Calculated properties

cubic diamond (carbon), substitutional Re dopant, charge 0, spin 1/2, about D2d symmetry, nucleus: Re with 12 C at 1.85 to 2.60 Å, part of the defect and with the most spin by r2SCAN on HSE06 geometries (remark: transition-metal guests' couplings missed their lab check; the orbital term is left out, and may be large) => anisotropic ¹⁸⁷Re hyperfine constant b (A∥ = a + 2b) 174 MHz